DFT results

Q: What does PBEsol on HSE06 geometries give for Al on the Hf site paired with Ti on the Hf site (AlHf–TiHf) in monoclinic HfO₂ [P2₁/c] (charge 0, spin 1/2, about C1 symmetry, nucleus: Hf with 7 O at 2.04 to 2.26 Å, 3.65 Å from the atom with the most spin) (remark: a lower, rearranged state exists)?
A: The Voronoi spin population of the atom is -0.002 electrons.